Relaxed structures from a DFT study of these cases:
- a 2-atom Nb cluster on bare TaC(100)
- a single Nb adatom on bare TaC(100)
- a 3-atom Nb cluster on bare TaC(100)
- a 4-atom Nb cluster on bare TaC(100)
- a 5-atom Nb cluster on bare TaC(100)
- a 6-atom Nb cluster on bare TaC(100)

They can include metastable forms and reference structures, such as a clean host or a free molecule. Learned potentials proposed many of the starting structures, and made any amorphous part.

A slab (C52Nb6Ta52, net moment 3.2 μB), relaxed in r2SCAN+rVV10 with the first 52 atoms held:
110
Lattice="11.3545 0 0 0 11.3545 0 0 0 25.2" pbc="T T F"
C 0 0 2
Ta 2.184 0.437 2
C 4.367 0.873 2
Ta 6.551 1.31 2
C 8.734 1.747 2
Ta 10.918 2.184 2
C 1.747 2.62 2
Ta 3.93 3.057 2
C 6.114 3.494 2
Ta 8.298 3.93 2
C 10.481 4.367 2
Ta 1.31 4.804 2
C 3.494 5.24 2
Ta 5.677 5.677 2
C 7.861 6.114 2
Ta 10.044 6.551 2
C 0.873 6.987 2
Ta 3.057 7.424 2
C 5.24 7.861 2
Ta 7.424 8.298 2
C 9.608 8.734 2
Ta 0.437 9.171 2
C 2.62 9.608 2
Ta 4.804 10.044 2
C 6.987 10.481 2
Ta 9.171 10.918 2
Ta 0 0 4.227
C 2.184 0.437 4.227
Ta 4.367 0.873 4.227
C 6.551 1.31 4.227
Ta 8.734 1.747 4.227
C 10.918 2.184 4.227
Ta 1.747 2.62 4.227
C 3.93 3.057 4.227
Ta 6.114 3.494 4.227
C 8.298 3.93 4.227
Ta 10.481 4.367 4.227
C 1.31 4.804 4.227
Ta 3.494 5.24 4.227
C 5.677 5.677 4.227
Ta 7.861 6.114 4.227
C 10.044 6.551 4.227
Ta 0.873 6.987 4.227
C 3.057 7.424 4.227
Ta 5.24 7.861 4.227
C 7.424 8.298 4.227
Ta 9.608 8.734 4.227
C 0.437 9.171 4.227
Ta 2.62 9.608 4.227
C 4.804 10.044 4.227
Ta 6.987 10.481 4.227
C 9.171 10.918 4.227
Ta 6.535 1.329 6.399
C 1.745 2.619 6.411
C 10.483 4.368 6.411
Ta 5.693 5.659 6.399
Ta 3.049 7.425 6.39
Ta 7.438 8.279 6.39
Ta 0.437 9.171 6.4
Ta 4.79 10.063 6.39
Ta 9.179 10.917 6.39
Ta 2.171 0.462 6.512
C 4.358 0.872 6.489
C 8.725 1.735 6.475
Ta 10.91 2.186 6.484
Ta 3.929 3.054 6.497
C 6.114 3.494 6.495
Ta 8.299 3.933 6.497
Ta 1.318 4.802 6.484
C 3.503 5.252 6.475
C 7.869 6.115 6.489
Ta 10.057 6.525 6.512
C 0.88 6.996 6.5
C 5.247 7.863 6.466
C 9.61 8.729 6.491
C 2.618 9.613 6.491
C 6.981 10.479 6.466
C 11.348 11.346 6.5
Ta 5.249 7.886 8.534
Ta 6.979 10.456 8.534
Ta 4.408 0.822 8.64
Ta 8.682 1.655 8.608
C 10.889 2.176 8.639
Ta 1.743 2.62 8.584
C 3.937 3.07 8.644
Ta 6.114 3.494 8.622
C 8.291 3.917 8.644
Ta 10.485 4.367 8.584
C 1.339 4.811 8.639
Ta 3.546 5.333 8.608
Ta 7.82 6.166 8.64
Ta 0.913 7.054 8.631
Ta 9.591 8.76 8.569
Ta 2.637 9.582 8.569
Ta 11.315 11.288 8.631
C 6.546 1.286 8.72
C 5.682 5.702 8.72
C 3.073 7.444 8.743
C 7.424 8.299 8.735
C 4.804 10.043 8.735
C 9.155 10.898 8.743
C 2.162 0.442 8.758
C 10.066 6.546 8.758
C 0.437 9.171 8.762
Nb 10.899 2.504 10.712
Nb 3.776 3.019 10.692
Nb 8.452 3.968 10.691
Nb 1.329 4.483 10.712
Nb 2.063 1.183 10.818
Nb 10.165 5.804 10.818

A slab (C52Nb6Ta52, net moment 0.8 μB), relaxed in r2SCAN+rVV10 with the first 52 atoms held:
110
Lattice="11.3545 0 0 0 11.3545 0 0 0 25.2" pbc="T T F"
C 0 0 2
Ta 2.184 0.437 2
C 4.367 0.873 2
Ta 6.551 1.31 2
C 8.734 1.747 2
Ta 10.918 2.184 2
C 1.747 2.62 2
Ta 3.93 3.057 2
C 6.114 3.494 2
Ta 8.298 3.93 2
C 10.481 4.367 2
Ta 1.31 4.804 2
C 3.494 5.24 2
Ta 5.677 5.677 2
C 7.861 6.114 2
Ta 10.044 6.551 2
C 0.873 6.987 2
Ta 3.057 7.424 2
C 5.24 7.861 2
Ta 7.424 8.298 2
C 9.608 8.734 2
Ta 0.437 9.171 2
C 2.62 9.608 2
Ta 4.804 10.044 2
C 6.987 10.481 2
Ta 9.171 10.918 2
Ta 0 0 4.227
C 2.184 0.437 4.227
Ta 4.367 0.873 4.227
C 6.551 1.31 4.227
Ta 8.734 1.747 4.227
C 10.918 2.184 4.227
Ta 1.747 2.62 4.227
C 3.93 3.057 4.227
Ta 6.114 3.494 4.227
C 8.298 3.93 4.227
Ta 10.481 4.367 4.227
C 1.31 4.804 4.227
Ta 3.494 5.24 4.227
C 5.677 5.677 4.227
Ta 7.861 6.114 4.227
C 10.044 6.551 4.227
Ta 0.873 6.987 4.227
C 3.057 7.424 4.227
Ta 5.24 7.861 4.227
C 7.424 8.298 4.227
Ta 9.608 8.734 4.227
C 0.437 9.171 4.227
Ta 2.62 9.608 4.227
C 4.804 10.044 4.227
Ta 6.987 10.481 4.227
C 9.171 10.918 4.227
C 8.739 1.749 6.441
Ta 3.932 3.027 6.405
Ta 8.307 3.911 6.402
Ta 1.307 4.795 6.391
Ta 5.68 5.661 6.372
Ta 10.058 6.564 6.389
Ta 3.036 7.442 6.391
Ta 7.437 8.325 6.39
Ta 4.794 10.073 6.404
C 0.002 0.001 6.472
Ta 2.178 0.431 6.536
C 4.37 0.872 6.5
Ta 6.572 1.296 6.526
Ta 10.936 2.163 6.518
C 1.758 2.623 6.484
C 6.12 3.492 6.484
C 10.485 4.372 6.485
C 3.497 5.239 6.467
C 7.86 6.113 6.464
C 0.873 6.989 6.492
C 5.237 7.859 6.465
C 9.601 8.732 6.481
Ta 0.424 9.195 6.533
C 2.619 9.606 6.482
C 6.986 10.48 6.48
Ta 9.173 10.93 6.507
Ta 3.506 5.258 8.534
Ta 7.848 6.097 8.53
Ta 5.248 7.833 8.529
Ta 4.36 0.88 8.639
Ta 8.723 1.828 8.631
Ta 1.787 2.712 8.643
Ta 6.095 3.542 8.588
Ta 10.474 4.418 8.586
Ta 0.895 6.953 8.598
Ta 9.554 8.638 8.627
Ta 2.69 9.543 8.643
Ta 6.929 10.417 8.644
C 9.184 10.911 8.627
Ta 0 0.003 8.717
C 2.178 0.44 8.669
C 6.55 1.303 8.728
C 10.929 2.19 8.671
C 3.937 3.075 8.728
C 8.302 3.973 8.71
C 1.329 4.823 8.746
C 5.677 5.675 8.713
C 10.037 6.541 8.739
C 3.072 7.409 8.722
C 7.407 8.28 8.734
C 0.426 9.177 8.668
C 4.801 10.016 8.729
Nb 2.216 0.464 10.718
Nb 7.142 1.361 10.72
Nb 10.877 2.172 10.744
Nb 0.451 9.175 10.72
Nb 9.022 10.93 10.676
Nb 0.016 0.005 11.815

A slab (C52Nb6Ta52, net moment 1.3 μB), relaxed in RPBE with the first 52 atoms held:
110
Lattice="11.3545 0 0 0 11.3545 0 0 0 25.2" pbc="T T F"
C 0 0 2
Ta 2.184 0.437 2
C 4.367 0.873 2
Ta 6.551 1.31 2
C 8.734 1.747 2
Ta 10.918 2.184 2
C 1.747 2.62 2
Ta 3.93 3.057 2
C 6.114 3.494 2
Ta 8.298 3.93 2
C 10.481 4.367 2
Ta 1.31 4.804 2
C 3.494 5.24 2
Ta 5.677 5.677 2
C 7.861 6.114 2
Ta 10.044 6.551 2
C 0.873 6.987 2
Ta 3.057 7.424 2
C 5.24 7.861 2
Ta 7.424 8.298 2
C 9.608 8.734 2
Ta 0.437 9.171 2
C 2.62 9.608 2
Ta 4.804 10.044 2
C 6.987 10.481 2
Ta 9.171 10.918 2
Ta 0 0 4.227
C 2.184 0.437 4.227
Ta 4.367 0.873 4.227
C 6.551 1.31 4.227
Ta 8.734 1.747 4.227
C 10.918 2.184 4.227
Ta 1.747 2.62 4.227
C 3.93 3.057 4.227
Ta 6.114 3.494 4.227
C 8.298 3.93 4.227
Ta 10.481 4.367 4.227
C 1.31 4.804 4.227
Ta 3.494 5.24 4.227
C 5.677 5.677 4.227
Ta 7.861 6.114 4.227
C 10.044 6.551 4.227
Ta 0.873 6.987 4.227
C 3.057 7.424 4.227
Ta 5.24 7.861 4.227
C 7.424 8.298 4.227
Ta 9.608 8.734 4.227
C 0.437 9.171 4.227
Ta 2.62 9.608 4.227
C 4.804 10.044 4.227
Ta 6.987 10.481 4.227
C 9.171 10.918 4.227
Ta 6.536 1.323 6.432
C 1.745 2.62 6.447
C 10.483 4.367 6.447
Ta 5.692 5.664 6.432
Ta 3.049 7.426 6.425
Ta 7.437 8.283 6.422
Ta 0.437 9.171 6.438
Ta 4.791 10.059 6.422
Ta 9.179 10.916 6.425
Ta 2.173 0.454 6.545
C 4.358 0.872 6.518
C 8.725 1.736 6.506
Ta 10.911 2.183 6.507
Ta 3.929 3.054 6.523
C 6.114 3.494 6.519
Ta 8.299 3.933 6.522
Ta 1.317 4.805 6.506
C 3.503 5.251 6.506
C 7.87 6.116 6.517
Ta 10.055 6.533 6.545
C 0.879 6.996 6.53
C 5.246 7.864 6.494
C 9.609 8.73 6.52
C 2.619 9.612 6.52
C 6.982 10.478 6.494
C 11.349 11.346 6.53
Ta 1.739 2.623 8.64
Ta 10.489 4.365 8.64
Ta 5.249 7.882 8.59
Ta 9.594 8.758 8.626
Ta 2.634 9.584 8.626
Ta 6.979 10.459 8.59
Ta 4.402 0.826 8.695
Ta 8.683 1.661 8.664
C 10.89 2.176 8.703
C 3.933 3.067 8.701
Ta 6.114 3.494 8.666
C 8.295 3.921 8.701
C 1.338 4.811 8.703
Ta 3.545 5.326 8.664
Ta 7.825 6.161 8.694
Ta 0.911 7.05 8.686
Ta 11.317 11.292 8.685
C 2.162 0.443 8.841
C 6.545 1.288 8.79
C 5.683 5.699 8.79
C 10.066 6.544 8.84
C 3.075 7.443 8.814
C 7.424 8.3 8.807
C 0.437 9.171 8.84
C 4.804 10.041 8.807
C 9.153 10.899 8.813
Nb 10.896 2.507 10.798
Nb 3.792 3.017 10.769
Nb 8.437 3.971 10.769
Nb 1.331 4.482 10.798
Nb 2.067 1.201 10.927
Nb 10.162 5.787 10.928

A slab (C52Nb6Ta52), relaxed in PBEsol with the first 52 atoms held:
110
Lattice="11.3545 0 0 0 11.3545 0 0 0 25.2" pbc="T T F"
C 0 0 2
Ta 2.184 0.437 2
C 4.367 0.873 2
Ta 6.551 1.31 2
C 8.734 1.747 2
Ta 10.918 2.184 2
C 1.747 2.62 2
Ta 3.93 3.057 2
C 6.114 3.494 2
Ta 8.298 3.93 2
C 10.481 4.367 2
Ta 1.31 4.804 2
C 3.494 5.24 2
Ta 5.677 5.677 2
C 7.861 6.114 2
Ta 10.044 6.551 2
C 0.873 6.987 2
Ta 3.057 7.424 2
C 5.24 7.861 2
Ta 7.424 8.298 2
C 9.608 8.734 2
Ta 0.437 9.171 2
C 2.62 9.608 2
Ta 4.804 10.044 2
C 6.987 10.481 2
Ta 9.171 10.918 2
Ta 0 0 4.227
C 2.184 0.437 4.227
Ta 4.367 0.873 4.227
C 6.551 1.31 4.227
Ta 8.734 1.747 4.227
C 10.918 2.184 4.227
Ta 1.747 2.62 4.227
C 3.93 3.057 4.227
Ta 6.114 3.494 4.227
C 8.298 3.93 4.227
Ta 10.481 4.367 4.227
C 1.31 4.804 4.227
Ta 3.494 5.24 4.227
C 5.677 5.677 4.227
Ta 7.861 6.114 4.227
C 10.044 6.551 4.227
Ta 0.873 6.987 4.227
C 3.057 7.424 4.227
Ta 5.24 7.861 4.227
C 7.424 8.298 4.227
Ta 9.608 8.734 4.227
C 0.437 9.171 4.227
Ta 2.62 9.608 4.227
C 4.804 10.044 4.227
Ta 6.987 10.481 4.227
C 9.171 10.918 4.227
Ta 6.535 1.324 6.394
C 1.746 2.622 6.397
C 10.482 4.366 6.397
Ta 5.693 5.663 6.394
Ta 3.05 7.427 6.385
Ta 7.436 8.281 6.386
Ta 0.437 9.171 6.398
Ta 4.792 10.06 6.386
Ta 9.178 10.915 6.385
Ta 2.174 0.456 6.49
C 4.358 0.871 6.472
C 8.726 1.735 6.461
Ta 10.912 2.181 6.452
Ta 3.93 3.053 6.467
C 6.114 3.494 6.476
Ta 8.299 3.935 6.467
Ta 1.316 4.806 6.452
C 3.502 5.252 6.461
C 7.87 6.116 6.472
Ta 10.054 6.531 6.49
C 0.88 6.997 6.481
C 5.247 7.863 6.453
C 9.609 8.73 6.474
C 2.619 9.612 6.474
C 6.981 10.479 6.453
C 11.348 11.344 6.481
Ta 1.734 2.628 8.547
Ta 10.495 4.36 8.547
Ta 5.248 7.881 8.516
Ta 9.595 8.758 8.547
Ta 2.633 9.584 8.547
Ta 6.98 10.46 8.516
Ta 4.402 0.829 8.611
Ta 8.686 1.661 8.581
C 10.89 2.174 8.618
C 3.93 3.068 8.619
Ta 6.114 3.494 8.584
C 8.298 3.92 8.619
C 1.338 4.813 8.618
Ta 3.542 5.326 8.581
Ta 7.826 6.158 8.61
Ta 0.91 7.051 8.597
Ta 11.318 11.291 8.597
C 6.544 1.29 8.703
C 5.684 5.697 8.703
C 3.073 7.442 8.72
C 7.426 8.298 8.716
C 0.437 9.171 8.744
C 4.802 10.044 8.716
C 9.155 10.899 8.72
C 2.159 0.45 8.751
C 10.069 6.538 8.751
Nb 3.752 3.014 10.649
Nb 8.477 3.973 10.65
Nb 10.908 2.522 10.675
Nb 1.321 4.464 10.675
Nb 2.048 1.22 10.792
Nb 10.18 5.767 10.791

A slab (C52Nb6Ta52), relaxed in RPBE with the first 52 atoms held:
110
Lattice="11.3545 0 0 0 11.3545 0 0 0 25.2" pbc="T T F"
C 0 0 2
Ta 2.184 0.437 2
C 4.367 0.873 2
Ta 6.551 1.31 2
C 8.734 1.747 2
Ta 10.918 2.184 2
C 1.747 2.62 2
Ta 3.93 3.057 2
C 6.114 3.494 2
Ta 8.298 3.93 2
C 10.481 4.367 2
Ta 1.31 4.804 2
C 3.494 5.24 2
Ta 5.677 5.677 2
C 7.861 6.114 2
Ta 10.044 6.551 2
C 0.873 6.987 2
Ta 3.057 7.424 2
C 5.24 7.861 2
Ta 7.424 8.298 2
C 9.608 8.734 2
Ta 0.437 9.171 2
C 2.62 9.608 2
Ta 4.804 10.044 2
C 6.987 10.481 2
Ta 9.171 10.918 2
Ta 0 0 4.227
C 2.184 0.437 4.227
Ta 4.367 0.873 4.227
C 6.551 1.31 4.227
Ta 8.734 1.747 4.227
C 10.918 2.184 4.227
Ta 1.747 2.62 4.227
C 3.93 3.057 4.227
Ta 6.114 3.494 4.227
C 8.298 3.93 4.227
Ta 10.481 4.367 4.227
C 1.31 4.804 4.227
Ta 3.494 5.24 4.227
C 5.677 5.677 4.227
Ta 7.861 6.114 4.227
C 10.044 6.551 4.227
Ta 0.873 6.987 4.227
C 3.057 7.424 4.227
Ta 5.24 7.861 4.227
C 7.424 8.298 4.227
Ta 9.608 8.734 4.227
C 0.437 9.171 4.227
Ta 2.62 9.608 4.227
C 4.804 10.044 4.227
Ta 6.987 10.481 4.227
C 9.171 10.918 4.227
Ta 3.932 3.034 6.435
Ta 8.307 3.913 6.433
Ta 1.309 4.795 6.423
Ta 5.68 5.664 6.403
Ta 10.055 6.564 6.422
Ta 3.039 7.439 6.424
Ta 7.434 8.321 6.42
Ta 4.794 10.066 6.435
C 0.002 0.001 6.508
C 4.369 0.872 6.531
C 8.74 1.748 6.475
C 1.757 2.622 6.515
C 6.12 3.493 6.514
C 10.486 4.372 6.513
C 3.498 5.24 6.496
C 7.86 6.113 6.491
C 0.873 6.988 6.52
C 5.238 7.858 6.492
C 9.601 8.733 6.513
C 2.618 9.606 6.514
C 6.985 10.48 6.509
Ta 9.173 10.928 6.54
Ta 2.178 0.432 6.57
Ta 6.569 1.298 6.555
Ta 10.935 2.166 6.551
Ta 0.426 9.193 6.568
Ta 6.1 3.541 8.643
Ta 10.476 4.417 8.637
Ta 3.507 5.254 8.59
Ta 7.849 6.101 8.584
Ta 5.246 7.836 8.584
C 2.181 0.439 8.734
Ta 4.364 0.879 8.687
Ta 8.728 1.823 8.686
C 10.93 2.191 8.737
Ta 1.786 2.705 8.704
Ta 0.893 6.954 8.65
Ta 9.556 8.643 8.684
C 0.425 9.175 8.734
Ta 2.683 9.548 8.703
Ta 6.93 10.421 8.699
C 9.178 10.912 8.693
Ta -0.001 0.002 8.781
C 6.554 1.306 8.789
C 3.941 3.073 8.805
C 8.303 3.972 8.779
C 1.328 4.821 8.818
C 5.677 5.676 8.782
C 10.037 6.542 8.812
C 3.07 7.408 8.793
C 7.405 8.28 8.806
C 4.799 10.017 8.8
Nb 2.22 0.466 10.806
Nb 7.113 1.351 10.806
Nb 10.88 2.179 10.835
Nb 0.452 9.168 10.809
Nb 9.013 10.932 10.762
Nb 0.02 0.007 11.947

A slab (C52Nb6Ta52), relaxed in PBEsol with the first 52 atoms held:
110
Lattice="11.3545 0 0 0 11.3545 0 0 0 25.2" pbc="T T F"
C 0 0 2
Ta 2.184 0.437 2
C 4.367 0.873 2
Ta 6.551 1.31 2
C 8.734 1.747 2
Ta 10.918 2.184 2
C 1.747 2.62 2
Ta 3.93 3.057 2
C 6.114 3.494 2
Ta 8.298 3.93 2
C 10.481 4.367 2
Ta 1.31 4.804 2
C 3.494 5.24 2
Ta 5.677 5.677 2
C 7.861 6.114 2
Ta 10.044 6.551 2
C 0.873 6.987 2
Ta 3.057 7.424 2
C 5.24 7.861 2
Ta 7.424 8.298 2
C 9.608 8.734 2
Ta 0.437 9.171 2
C 2.62 9.608 2
Ta 4.804 10.044 2
C 6.987 10.481 2
Ta 9.171 10.918 2
Ta 0 0 4.227
C 2.184 0.437 4.227
Ta 4.367 0.873 4.227
C 6.551 1.31 4.227
Ta 8.734 1.747 4.227
C 10.918 2.184 4.227
Ta 1.747 2.62 4.227
C 3.93 3.057 4.227
Ta 6.114 3.494 4.227
C 8.298 3.93 4.227
Ta 10.481 4.367 4.227
C 1.31 4.804 4.227
Ta 3.494 5.24 4.227
C 5.677 5.677 4.227
Ta 7.861 6.114 4.227
C 10.044 6.551 4.227
Ta 0.873 6.987 4.227
C 3.057 7.424 4.227
Ta 5.24 7.861 4.227
C 7.424 8.298 4.227
Ta 9.608 8.734 4.227
C 0.437 9.171 4.227
Ta 2.62 9.608 4.227
C 4.804 10.044 4.227
Ta 6.987 10.481 4.227
C 9.171 10.918 4.227
C 8.739 1.749 6.426
Ta 3.932 3.035 6.396
Ta 8.306 3.914 6.395
Ta 1.309 4.797 6.385
Ta 5.68 5.664 6.37
C 7.861 6.113 6.449
Ta 10.055 6.564 6.384
Ta 3.04 7.438 6.388
C 5.237 7.859 6.449
Ta 7.433 8.319 6.384
Ta 4.795 10.065 6.397
C 0.003 0.001 6.454
Ta 2.178 0.43 6.504
C 4.369 0.872 6.483
Ta 6.568 1.298 6.495
Ta 10.936 2.164 6.49
C 1.758 2.623 6.469
C 6.12 3.493 6.468
C 10.486 4.373 6.465
C 3.498 5.239 6.452
C 0.873 6.988 6.472
C 9.6 8.732 6.466
Ta 0.426 9.194 6.504
C 2.619 9.605 6.465
C 6.985 10.479 6.462
Ta 9.175 10.93 6.475
Ta 3.506 5.254 8.516
Ta 7.85 6.1 8.511
Ta 5.245 7.837 8.51
C 2.177 0.44 8.643
Ta 4.359 0.877 8.6
Ta 8.734 1.826 8.594
C 10.932 2.19 8.646
Ta 1.784 2.705 8.615
Ta 6.1 3.538 8.563
Ta 10.477 4.416 8.555
Ta 0.893 6.956 8.567
Ta 9.557 8.645 8.596
C 0.424 9.178 8.645
Ta 2.682 9.549 8.614
Ta 6.928 10.421 8.61
C 9.181 10.913 8.603
Ta -0.001 0.003 8.679
C 6.556 1.303 8.702
C 3.94 3.071 8.717
C 8.304 3.97 8.696
C 1.327 4.821 8.723
C 5.678 5.674 8.693
C 10.038 6.543 8.717
C 3.069 7.41 8.704
C 7.407 8.283 8.714
C 4.799 10.018 8.712
Nb 9.016 10.953 10.636
Nb 2.197 0.458 10.682
Nb 7.138 1.344 10.678
Nb 10.872 2.159 10.705
Nb 0.457 9.19 10.683
Nb 0.013 0.007 11.767
